Simulation summary

crystal, case, method, remark, momentum-transport cross section for collisions at 100 eV [Å²], momentum-transport cross section for collisions at 300 eV [Å²], momentum-transport cross section for collisions at 1000 eV [Å²], momentum-transport cross section for collisions at 3000 eV [Å²]
isolated neutral Li–Mo diatomic system, "vs. E_cm, classical scattering on the repulsive part of V(r), lowest state found", scalar-relativistic CCSD(T), "not checked against measurements; less sure, as one determinant describes the pair poorly", 1.97, 1.02, 0.441, 0.167